| Formula | Space group | System | Functional | Remark | ²⁹Si a_iso [MHz] | Anisotropic ²⁹Si hyperfine constant b (A∥ = a + 2b) [MHz] |
|---|---|---|---|---|---|---|
| 4H-silicon carbide | P63mc | Mg_{Si}-O_{i}, 4H polytype, charge -1, spin 1/2, on the quasi-cubic site of Si, about Cs symmetry, nucleus: Si with 4 C at 1.85 to 1.89 Å, 4.46 Å from the atom with the most spin, mean of 2 alike | r²SCAN on HSE06 geometries | the isotropic part lacks core polarization | -12.6 | -1.59 |